Calculated properties

Q: What does DFT (r2SCAN) give for FePd2 in P-3m1?
A: The electrons per atom (filled shells, Fe 3d) is 6.5, the band centre from the Fermi level (filled shells, Fe 3d) is -3.45 eV, the electrons per atom (filled shells, Pd 4d) is 9.3 and the band centre from the Fermi level (filled shells, Pd 4d) is -3.06 eV.

Task: estimate the DFT (r2SCAN) result for rhombohedral HfNPZn in R3̄m.
Answer: electrons per atom (filled shells, Hf 5d) 2.1, band centre from the valence band top (filled shells, Hf 5d) -4.66 eV, electrons per atom (filled shells, Zn 3d) 10, band centre from the valence band top (filled shells, Zn 3d) -8.03 eV, electrons per atom (filled shells, P 3p) 4.5 and band centre from the valence band top (filled shells, P 3p) -3.61 eV